DFT results

Within r2SCAN+rVV10, a polar Pca2_1 HfO$_2$(111) slab between the (0001) faces of two ruthenium electrodes shorted together (6 cation planes thick, hcp Ru strained to fit the film, abrupt single-domain model, polarization counted from cubic fluorite, with 1 O removed for each outermost cation at its top interface, polarized away from the top interface, at the interface that the polarization points toward) (remark: not checked against measurements) is found to have an areal density of contacts from the film's O to the electrode's Ru of 6.7 per nm², a shortest length of contacts from the film's O to the electrode's Ru of 2.05 Å, a mean length of contacts from the film's O to the electrode's Ru of 2.10 Å, an areal density of contacts from the film's Hf to the electrode's Ru of 31.2 per nm², a shortest length of contacts from the film's Hf to the electrode's Ru of 2.94 Å and a mean length of contacts from the film's Hf to the electrode's Ru of 3.34 Å.